First-principles data

At the r2SCAN level, Au2ZnGa2 [P6_3/mmc] shows a magnetic moment of 0.0 μB per atom.